- Cd2HgO3 (R-3m): AFQMC on cohesion (with the RPA's size correction) auxiliary-field QMC cohesive energy E_coh 2.81 eV/atom, relative correlation contribution to the cohesive energy 62 %
- Al2BeN4Si (I-42m): AFQMC on cohesion (with the RPA's size correction) auxiliary-field QMC cohesive energy E_coh 5.82 eV/atom, relative correlation contribution to the cohesive energy 34 %
- ZnMoO4 (P2/c): AFQMC on cohesion (with the RPA's size correction) auxiliary-field QMC cohesive energy E_coh 5.035 eV/atom, relative correlation contribution to the cohesive energy 56 %
- CdO (Fm-3m): AFQMC on cohesion (with the RPA's size correction) auxiliary-field QMC cohesive energy E_coh 3.22 eV/atom, relative correlation contribution to the cohesive energy 54 % [observed: cohesive energy = 3.2 eV per atom (rocksalt)]
- SeSi (Cmc2_1): AFQMC on cohesion (with the RPA's size correction) auxiliary-field QMC cohesive energy E_coh 4.047 eV/atom, relative correlation contribution to the cohesive energy 43 %
- AlCdSbTe (R3m): AFQMC on cohesion (with the RPA's size correction) auxiliary-field QMC cohesive energy E_coh 2.88 eV/atom, relative correlation contribution to the cohesive energy 47 %
- Br4Li2Sr (C2/m): AFQMC on cohesion (with the RPA's size correction) auxiliary-field QMC cohesive energy E_coh 3.57 eV/atom, relative correlation contribution to the cohesive energy 23.9 %
- Li5PS (P6_3/mmc): AFQMC on cohesion (with the RPA's size correction) auxiliary-field QMC cohesive energy E_coh 3.17 eV/atom, relative correlation contribution to the cohesive energy 34 %
- Be2GeP4Sn (I-4): AFQMC on cohesion (with the RPA's size correction) auxiliary-field QMC cohesive energy E_coh 3.899 eV/atom, relative correlation contribution to the cohesive energy 44 %
- B2BiO6Y (R-3): AFQMC on cohesion (with the RPA's size correction) auxiliary-field QMC cohesive energy E_coh 6.226 eV/atom, relative correlation contribution to the cohesive energy 33 %
- AlCuSe4Zn2 (I-42m): AFQMC on cohesion (with the RPA's size correction) auxiliary-field QMC cohesive energy E_coh 3.401 eV/atom, relative correlation contribution to the cohesive energy 40 %
- antifluorite Na2O: AFQMC on cohesion (with the RPA's size correction) auxiliary-field QMC cohesive energy E_coh 3.07 eV/atom, relative correlation contribution to the cohesive energy 46.1 % [observed: cohesive energy = 210.8 kcal/mol (atomization energy per formula unit)]
- LiBeP (P4/nmm): AFQMC on cohesion (with the RPA's size correction) auxiliary-field QMC cohesive energy E_coh 3.57 eV/atom, relative correlation contribution to the cohesive energy 37 %
- B2BeC2 (Pmmn): AFQMC on cohesion (with the RPA's size correction) auxiliary-field QMC cohesive energy E_coh 6.282 eV/atom, relative correlation contribution to the cohesive energy 25 %
- KTe2Y (R-3m): AFQMC on cohesion (with the RPA's size correction) auxiliary-field QMC cohesive energy E_coh 4.16 eV/atom, relative correlation contribution to the cohesive energy 30 %
- KBaP (P-62m): AFQMC on cohesion (with the RPA's size correction) auxiliary-field QMC cohesive energy E_coh 2.86 eV/atom, relative correlation contribution to the cohesive energy 48 %
- ilmenite MgO3Ti: AFQMC on cohesion (with the RPA's size correction) auxiliary-field QMC cohesive energy E_coh 6.10 eV/atom, relative correlation contribution to the cohesive energy 38 %
- Ca2N2Zn (I4/mmm): AFQMC on cohesion (with the RPA's size correction) auxiliary-field QMC cohesive energy E_coh 3.718 eV/atom, relative correlation contribution to the cohesive energy 53 %
- chalcopyrite As2GeMg: AFQMC on cohesion (with the RPA's size correction) auxiliary-field QMC cohesive energy E_coh 3.217 eV/atom, relative correlation contribution to the cohesive energy 50 %
- Ag2BeGeSe4 (I-4): AFQMC on cohesion (with the RPA's size correction) auxiliary-field QMC cohesive energy E_coh 3.406 eV/atom, relative correlation contribution to the cohesive energy 45 %
- BaBiO6SrY (F-43m): AFQMC on cohesion (with the RPA's size correction) auxiliary-field QMC cohesive energy E_coh 5.356 eV/atom, relative correlation contribution to the cohesive energy 42 %
- CaMoO4 (F-43m): AFQMC on cohesion (with the RPA's size correction) auxiliary-field QMC cohesive energy E_coh 5.66 eV/atom, relative correlation contribution to the cohesive energy 47.1 %
- GaPSZn (R3m): AFQMC on cohesion (with the RPA's size correction) auxiliary-field QMC cohesive energy E_coh 3.457 eV/atom, relative correlation contribution to the cohesive energy 42 %
- zinc-blende GaP (F-43m): AFQMC on cohesion (with the RPA's size correction) auxiliary-field QMC cohesive energy E_coh 3.76 eV/atom, relative correlation contribution to the cohesive energy 46 % [observed: cohesive energy = 167 kcal/mol, or 3.621 eV per atom (atomization energy per formula unit)]
- Ge3LiSbTe5 (Cm): AFQMC on cohesion (with the RPA's size correction) auxiliary-field QMC cohesive energy E_coh 3.053 eV/atom, relative correlation contribution to the cohesive energy 67 %
- In2N4SiZn (I-42m): AFQMC on cohesion (with the RPA's size correction) auxiliary-field QMC cohesive energy E_coh 4.322 eV/atom, relative correlation contribution to the cohesive energy 49 %
- Li3O4Sb (P2/c): AFQMC on cohesion (with the RPA's size correction) auxiliary-field QMC cohesive energy E_coh 4.38 eV/atom, relative correlation contribution to the cohesive energy 42 %
- BaAg2S2 (P-3m1): AFQMC on cohesion (with the RPA's size correction) auxiliary-field QMC cohesive energy E_coh 3.741 eV/atom, relative correlation contribution to the cohesive energy 41 %
- Li4N2Zn (R-3m): AFQMC on cohesion (with the RPA's size correction) auxiliary-field QMC cohesive energy E_coh 2.99 eV/atom, relative correlation contribution to the cohesive energy 52.2 %
- Cl4LiTl (C2/m): AFQMC on cohesion (with the RPA's size correction) auxiliary-field QMC cohesive energy E_coh 2.83 eV/atom, relative correlation contribution to the cohesive energy 37.8 %
- AlSiCN (P3m1): AFQMC on cohesion (with the RPA's size correction) auxiliary-field QMC cohesive energy E_coh 6.13 eV/atom, relative correlation contribution to the cohesive energy 32 %
- Rb2SiCl6 (Fm-3m): AFQMC on cohesion (with the RPA's size correction) auxiliary-field QMC cohesive energy E_coh 3.448 eV/atom, relative correlation contribution to the cohesive energy 34 %